Simulation summary

| Formula | Symmetry | System | Theory | Result |
|---|---|---|---|---|
| lutetium palladium silicide (LuPd2Si) | Pnma | (100) surface plane | DFT (r2SCAN) | vacuum work function 3.11 eV |
| Ti2Ga3 intermetallic | P4/m | - | G0W0 from r²SCAN | τ_e at 2 eV (G₀W₀) 5.01 fs; G0W0 electron inelastic mean free path at 2 eV 1.1 nm; G0W0 electron inelastic mean free path at 5 eV 0.6 nm; G0W0 hole lifetime at 2 eV 5.5 fs; inelastic mean free path (IMFP) of 2 eV holes from G₀W₀ 2.1 nm |
| lead cadmium selenide (Pb3CdSe4) | R-3m | (01-18) surface plane | r²SCAN+rVV10 | surface energy σ 0.41 J/m^2 |
| V6Mo5Fe intermetallic | Immm | (123) surface plane | DFT (r2SCAN) | vacuum work function 4.58 eV |